Calculated properties

## CaEr2S4 (space group Pnma)
r2SCAN meta-GGA results
remark: 4f moments left out
magnetic moment: 0.00 μB per atom

## tungsten boride (W2B) (space group Fddd)
r2SCAN meta-GGA results
shear modulus: 177 GPa
elastic modulus: 453 GPa

## GeSi (space group P-6m2), (11-22) surface
r2SCAN+rVV10 results
surface energy: 1.42 J m⁻²

## KRhSe2 (space group R-3m)
r2SCAN+rVV10 results
bulk modulus B: 62 GPa

## barium phosphide (Ba2P) (space group R-3m)
r2SCAN meta-GGA results
bulk modulus B: 14 GPa

## TiSi2-type TiGe2 (311)
r2SCAN meta-GGA results
surface energy: 1.32 J m⁻²

## K5TlBi4Se2S8 (space group R-3m)
r2SCAN+rVV10 results
magnetic moment: 0.00 μB per atom

## Sc2Re3Os intermetallic (space group P63/mmc), (11-21) surface plane
r2SCAN meta-GGA results
surface energy: 2.87 J m⁻²